DFT results

- orthorhombic Ni₅FeMn₂ (space group No. 47): DFT (PBEsol) volume 11 Å³ per atom
- monoclinic Al₃Sc₂B₃N₈ (space group No. 6), P = 4 GPa: DFT (PBEsol) electron band mass 1.20 m_e
- monoclinic Zn₃PbSeSTe₂ (space group No. 8), same cell size and shape as CdZn₃SeSTe₂: DFT (PBE) theoretical minimum direct band gap 1.313 eV
- B2 CoAl (space group Pm-3m), +4.5% uniaxial strain along [111], other dimensions held: DFT (PBE) N(E) within ~0.2 eV of E_F 0.455 states/eV per atom, avg. Fermi velocity v_F 2.993 10⁵ m/s, strain energy E_s 23.55 meV atom⁻¹, applied uniaxial stress (σ > 0 for tension) 13.44 GPa
- hexagonal boron nitride, +0.8% uniaxial deformation along [11-20]: DFT-LDA theoretical energy gap 3.4 eV; vs measured: unstrained BN (hexagonal, P63/mmc): band gap 6.4 eV (approximate)
- TiHfSe₂Te₂, two-dimensional structure: DFT-LDA (remark: doubtful) work function φ 5.2 eV
- tetragonal potassium tetrabromoplatinate (space group No. 123), under biaxial strain of +0.8% in the (001) plane: PET-OMat-S (machine-learned potential) strain energy E_s 0.341 meV atom⁻¹, mean biaxial stress (tension positive) 0.184 GPa
- lithium fluoride, -0.8% uniaxial deformation along [001]: DFT-LDA strain energy E_s 0.346 meV atom⁻¹, applied uniaxial stress (σ > 0 for tension) -1.175 GPa
- cubic Pb₃CaCs₄Br₁₂ (space group No. 229): LAK volume 41 Å³ per atom
- tetragonal SnRu₂SrO₆ (space group No. 123), P = 8 GPa: DFT-LDA volume 11 Å³ per atom
- tetragonal SnCdO₂ (space group No. 99), same cell size and shape as MgSnO₂: HSE06@PBE theoretical energy gap 1.1 eV
- trigonal ScGaCu₂O₄ (space group No. 164): SevenNet-0 (machine-learned potential) formation energy -1.9 eV atom⁻¹
- Ti2MoN3 (space group P-3m1): SCAN volume 10 Å³ per atom
- Ti3V3Al2C4 (space group P-3m1): PET-MAD-S 1.6 (machine-learned potential) (remark: without LO-TO splitting) top zone-centre optical mode 641 1/cm
- SnMoS3Se (space group P3m1), at 6 GPa: rVV10 volume 20 Å³ per atom
- GeGa2Te4 (space group I-4m2): r2SCAN meta-GGA formation energy -0.1 eV atom⁻¹
- hexagonal delafossite CuScO₂, under biaxial strain of -1.6% in the (0001) plane: DFT (PBE) strain energy E_s 5.085 meV atom⁻¹, mean biaxial stress (tension positive) -3.692 GPa
- trigonal GeSiCSn (space group No. 156): PET-OMAD-S (machine-learned potential) formation energy 0.4 eV atom⁻¹
- Li2HfO3 (space group C2/m), +1% biaxial strain in the (001) plane: DFT-LDA volume 10 Å³ per atom
- Pb3Hg2Te5 (space group C2/m): DFT (PBEsol) lattice parameter a 14.57 Å, b lattice parameter 4.456 Å, lattice constant c 10.81 Å, mass density 8.993 g/cm^3, ⟨d_NN⟩ 3.086 Å, conventional-cell β 119.1 degrees
- cubic hafnium monophosphide (space group No. 225): DFT (PBE) mass density 9.645 g/cm^3, ⟨d_NN⟩ 2.622 Å, lattice parameter a 5.244 Å, average of the 6 shortest interatomic distances from the P site 2.622 Å; vs measured: HfP (hexagonal, P63/mmc): density 9.78 g/cm³ (theoretical (X-ray) density)
- hexagonal WCrN₂ (space group No. 187): DFT (PBEsol) lattice parameter a 2.792 Å, lattice constant c 5.395 Å, mass density 12.03 g/cm^3, ⟨d_NN⟩ 2.089 Å, shortest Cr–neighbor distance in the first coordination shell 2.076 Å, maximum distance from Cr to its first-shell neighbors 2.076 Å
- In2Ga2As3Sb (space group R3m), +1.5% uniaxial strain along [0001]: WC volume 28 Å³ per atom
- tetragonal ordered K₀.₄Na₀.₆F (space group No. 139): r2SCAN meta-GGA (remark: without LO-TO splitting) top zone-centre optical mode 372 1/cm